Formula; Space group; Theory; CIE 1976 lightness; CIELAB red-green coordinate a*; CIE b*; C*
monoclinic ThYbGe2O7; C2; DFT (r2SCAN); 32; 6; -2; 7
tetragonal BiSn4Sb5; I4/mmm; r²SCAN+rVV10; 95; 0.00; -1; 1
trigonal Ca2N; P-3m1; r²SCAN+rVV10; 50; -1; -4; 5
tetragonal AuIr3La2Si4; P-4m2; DFT (r2SCAN); 73; 3; 11; 11